DFT results

When an inhibitor layer of methanesulfonic acid (bound by MeSO3H → CH3SO3* + ½ H2) on Cu(111) (clean surface) (in-plane cell area 1.48 nm², areal density of 0.7 molecules/nm²) is calculated with r²SCAN+rVV10, the Φ is 4.27 eV.
We ran rev-vdW-DF2 on an adlayer of CH$_{3}$O on the Al-terminated (110) surface of Al$_{3}$Ti (in-plane cell area 1.4 nm²) (remark: the surface itself rearranges; may be far too high, as forms that rebuild the surface were set aside) and found that its eΦ at an adsorbate coverage of 12.9 per nm² is 2.52 eV and its Δq$_{Bader}$ per adsorbate (mean, negative for electron gain) at 12.9 nm⁻² is -0.91 e.
When an unsupported (111) film with a thickness of 3.07 nm, made of scandium trialuminide in Pm$\bar{3}$m, No. 221 (thickness of 13 atomic planes) is calculated with r²SCAN (remark: this method missed its lab check on elements' work functions), the work function Φ is 4.37 eV.
We ran rev-vdW-DF2 on P/t-MoSi$_{2}$(112) adlayer system with atomic P on the Si termination (in-plane cell area 1.24 nm²) and found that its eΦ at an adsorbate coverage of 0.8 per nm² is 4.62 eV, its Δq$_{Bader}$ per adsorbate (mean, negative for electron gain) at 0.8 nm⁻² is -1.05 e, its eΦ at an adsorbate coverage of 2.4 per nm² is 4.78 eV, its Δq$_{Bader}$ per adsorbate (mean, negative for electron gain) at 2.4 nm⁻² is -1.04 e, its eΦ at an adsorbate coverage of 4.8 per nm² is 4.82 eV and its Δq$_{Bader}$ per adsorbate (mean, negative for electron gain) at 4.8 nm⁻² is -0.89 e.
When one K atom on free-standing monolayer 1H-TaS2 with O in place of one S of the upper face (where it lands from above, in a periodic sheet of 48 atoms) is calculated with rev-vdW-DF2, the E$_{vac}$ − E$_{F}$ on the atom's side is 4.88 eV.
When a lone Al atom on a free-standing graphene membrane with a 21.8° tilt grain boundary consisting of pentagons and heptagons (as adsorbed, periodic sheet model with 96 atoms) is calculated with r²SCAN+rVV10, the E$_{vac}$ − E$_{F}$ on the atom's side is 4.16 eV.
We ran rev-vdW-DF2 on an adlayer of SiH on Rh(111) (1.01 nm² cell) and found that its eΦ at an adsorbate coverage of 1.0 per nm² is 5.24 eV, its Δq$_{Bader}$ per adsorbate (mean, negative for electron gain) at 1.0 nm⁻² is 0.89 e, its eΦ at an adsorbate coverage of 4.0 per nm² is 4.73 eV, its Δq$_{Bader}$ per adsorbate (mean, negative for electron gain) at 4.0 nm⁻² is 0.87 e, its eΦ at an adsorbate coverage of 6.0 per nm² is 4.46 eV and its Δq$_{Bader}$ per adsorbate (mean, negative for electron gain) at 6.0 nm⁻² is 0.86 e.
When an adlayer of Cp on Si-terminated Mo3Si(110) (2.03 nm² cell) is calculated with rev-vdW-DF2, the eΦ at an adsorbate coverage of 3.9 per nm² is 4.00 eV, the Δq$_{Bader}$ per adsorbate (mean, negative for electron gain) at 3.9 nm⁻² is -0.92 e, the eΦ at an adsorbate coverage of 4.4 per nm² is 4.21 eV, the Δq$_{Bader}$ per adsorbate (mean, negative for electron gain) at 4.4 nm⁻² is -0.76 e, the eΦ at an adsorbate coverage of 4.9 per nm² is 4.07 eV and the Δq$_{Bader}$ per adsorbate (mean, negative for electron gain) at 4.9 nm⁻² is -0.67 e.